Calculated properties

* ordered In0.25Ga0.75P0.25As0.75 (Pmm2, orthorhombic), lead on the gallium site (next to 3 As and 1 P), 1 out of 12: AM05 calculated energy gap between occupied and unoccupied states 0.000 eV
* CuScSrTe3 (Cmcm, orthorhombic), neutral vacant copper site, 36-atom host supercell, chemical potentials taken from the elemental phases: LDA (remark: doubtful: it includes the strain energy of another functional's geometry) formation enthalpy 0.4 eV
* Sb2Ga2O4SeS (I4mm, tetragonal): HSE formation energy per atom -1.1 eV atom⁻¹
* Ta2O5 (Cmmm, orthorhombic), ruthenium on the tantalum site, 1 out of 8: PBEsol+U total spin magnetic moment of the cell 3 μB
* CuFrO(100) (Cmcm, orthorhombic), 15.2 Å slab: HISS+SOC (remark: doubtful: it includes the strain energy of another functional's geometry) E_surf 0.2 J m-2
* Y2Ag2MgGa2 (C2/m): r²SCAN formation energy per atom -0.4 eV atom⁻¹
* TaMn (Pm-3m), (110) surface, 10.7 Å film: optB88-vdW average DOS within approximately ±0.2 eV of the Fermi level 0.882 states/eV per atom
* CoTaSi (F-43m, cubic), niobium on the tantalum site, 1 out of 8: PET-OMat-S (machine-learned potential) energy of substitution 0.0 eV
* PbCa3H2(110) (Cmcm, orthorhombic), 6.9 Å slab: HSE (remark: doubtful) work function φ 2.9 eV
* Zn3SeTe2 (P63mc): PET-OMat-S (machine-learned potential) C44 17.94 GPa, νH 0.292, longitudinal sound velocity vl (polycrystalline) 3.738 km/s, aggregate shear-wave velocity VS 2.026 km/s, Debye temperature (elastic) 222.8 K
* Al7Cu (P4/mmm, tetragonal), neutral vacant aluminum site (site 1 of 4), simulation box of 32 atoms: LDA average DOS within approximately ±0.4 eV of the Fermi level 0.378 states/eV per atom
* Mg2Sc2Au3Zn (P-4m2), neutral Au vacancy (site 3 of 3), 32-atom cell: r2SCAN+SOC average DOS within approximately ±0.4 eV of the Fermi level 0.493 states/eV per atom
* AuAg7 (Fm-3m), neutral Au vacancy, 32-atom cell, Au-rich: HSE (remark: doubtful: it includes the strain energy of another functional's geometry) formation enthalpy 1.2 eV
* Ti4Ru3Cu (Fmmm): r²SCAN unit-cell parameter a 6.139 Å, length of lattice vector b 8.672 Å, lattice constant c 17.36 Å, crystallographic density Dx 8.023 g cm⁻³, mean nearest-neighbour (NN) spacing 2.653 Å, mean interatomic distance between copper and its 8 nearest neighbouring atoms 2.658 Å
* GaCu2AgS4 (I-42m, tetragonal), phosphorus on the sulfur site, 1 out of 16: r2SCAN+D3(BJ)-ATM average DOS within approximately ±0.4 eV of the Fermi level 0.581 states/eV per atom
* VNb2Si2 (P4/mbm, tetragonal): GGA-PBEsol average DOS within approximately ±0.2 eV of the Fermi level 0.769 states/eV per atom, VRH shear modulus G 127.7 GPa, E_Hill 317.3 GPa, C11 355.3 GPa, C12 131.2 GPa, C13 139.7 GPa
* Ti3Cu2O8 (C2/m, monoclinic): r2SCAN+D3(BJ)-ATM (remark: not the ground state) largest atomic spin magnetic moment 0.682 μB
* Y4SiAs2Se (I-4m2, tetragonal): GGA-PBEsol cell volume per atom 24 Å^3/atom
* In3TiZr4 (I4/mmm, tetragonal): HSE (remark: doubtful: it includes the strain energy of another functional's geometry) formation energy per atom -0.3 eV atom⁻¹
* Sn2HfSc3C2 (P3m1, trigonal): r²SCAN unit-cell parameter a 3.363 Å, lattice constant c 14.68 Å, crystallographic density Dx 6.640 g cm⁻³, mean nearest-neighbour (NN) spacing 2.490 Å, separation of the closest pair of atoms 2.260 Å
* Ca4GeTe5 (I4, tetragonal): LDA harmonic average of the effective mass of holes over crystal directions 0.682 m₀
* TlCaTeI (R3m, rhombohedral): SCAN+rVV10 CBM effective mass 0.99 m₀
* Sr2ZnPBi (Cmc21): r2SCAN+rVV10 cell volume per atom 29 Å^3/atom
* In4Pd4Mg5(101) (I4/m, tetragonal), 9.9 Å slab: SevenNet-0 (machine-learned potential) E_surf 0.7 J m-2